formula, system, theory, remark, result
reaction H2O + GeH2(OH)(GeH3) → GeH4 + GeH2(OH)2 in aqueous solution, "1 mol dm⁻³ in pure water, undissociated forms, no explicit solvent", ωB97M-V/SMD//B3LYP-D4, checked against only a few measurements, reaction free energy at 25 °C -19.7 kJ/mol; electronic energy of reaction -4.1 kJ/mol
solution-phase reaction SiF(CH3)2(OSiH3) + H3PO4 → SiF(CH3)2(OP(O)(OH)2) + SiH3(OH) (solvent: water), "1 mol dm⁻³ in pure water, undissociated forms, no explicit solvent", DLPNO-CCSD(T)/CBS//B3LYP-D4 plus ωB97M-V/SMD solvation, checked against only a few measurements, reaction free energy at 25 °C 8.3 kJ/mol
aqueous reaction H2O + H16Si10 (SMILES [SiH2]1[SiH]2[SiH2][SiH]3[SiH2][SiH]1[SiH2][SiH]([SiH2]2)[SiH2]3) → H18OSi10 (SMILES O[SiH2][SiH]1[SiH2][SiH]2[SiH2][SiH2][SiH2][SiH]([SiH2]1)[SiH2]2), "1 mol dm⁻³ in pure water, undissociated forms, no explicit solvent", DLPNO-CCSD(T)/CBS//B3LYP-D4 plus ωB97M-V/SMD solvation, checked against only a few measurements, reaction free energy at 25 °C -21.5 kJ/mol
the aqueous reaction CH3C(O)OOH + Si(OH)3(SiH2OH) → CH3COOH + Si(OH)3(OSiH2OH), "undissociated molecules at 1 mol/L in pure water, no explicit solvent", r2SCAN-D4/SMD//B3LYP-D4, checked against only a few measurements, reaction free energy at 25 °C -567.7 kJ/mol
reaction H2O + GeCl2(OH)(OGeH3) → GeH3(OH) + GeCl2(OH)2 in aqueous solution, "1 mol dm⁻³ in pure water, undissociated forms, no explicit solvent", r2SCAN-D4/SMD//B3LYP-D4, checked against only a few measurements, reaction free energy at 25 °C -2.5 kJ/mol
reaction CH3C(O)OOH + Ge(SiH3)(OSiH3)3 → CH3COOH + Ge(OSiH3)4 in aqueous solution, "1 mol dm⁻³ in pure water, undissociated forms, no explicit solvent", LC-ωPBE-D3(BJ)/SMD//B3LYP-D4, checked against only a few measurements, reaction free energy at 25 °C -433.4 kJ/mol
aqueous reaction Si(OH)(NH2)2(N(SiH3)2) + H3PO4 → Si(OH)(NH2)2(OP(O)(OH)2) + SiH3(NHSiH3), "1 mol dm⁻³ in pure water, undissociated forms, no explicit solvent", r2SCAN-D4/SMD//B3LYP-D4, checked against only a few measurements, reaction free energy at 25 °C -69.5 kJ/mol
reaction B(OH)2(NHBH2) + H2O → BH2(NH2) + B(OH)3 in aqueous solution, "1 mol dm⁻³ in pure water, undissociated forms, no explicit solvent", PBE0-D3(BJ)/SMD//B3LYP-D4, checked against only a few measurements, reaction free energy at 25 °C -44.9 kJ/mol
reaction H2O + [BF(OH)3]⁻ → HF + [B(OH)4]⁻ in aqueous solution, "1 mol dm⁻³ in pure water, undissociated forms, no explicit solvent", ωB97M-V/SMD//B3LYP-D4, "ωB97M-V favors borates' fluorination far too much, to judge by measurements; the continuum hydrates HF too weakly", reaction free energy at 25 °C 56.5 kJ/mol; electronic energy of reaction 64.0 kJ/mol
the aqueous reaction H2O2 + InCl2(PH2)(H2O) → H2O + InCl2(OPH2)(H2O), "undissociated molecules at 1 mol/L in pure water, no explicit solvent", LC-ωPBE-D3(BJ)/SMD//B3LYP-D4, checked against only a few measurements, reaction free energy at 25 °C -288.5 kJ/mol
reaction SiF2(OSiH3)2 + H2O → SiH3(OH) + SiF2(OH)(OSiH3) in aqueous solution, "1 mol dm⁻³ in pure water, undissociated forms, no explicit solvent", LC-ωPBE-D3(BJ)/SMD//B3LYP-D4, checked against only a few measurements, reaction free energy at 25 °C 9.4 kJ/mol
the aqueous reaction CH3C(O)OOH + SiHF3 → CH3COOH + SiF3(OH), "undissociated molecules at 1 mol/L in pure water, no explicit solvent", r2SCAN-D4/SMD//B3LYP-D4, checked against only a few measurements, reaction free energy at 25 °C -436.2 kJ/mol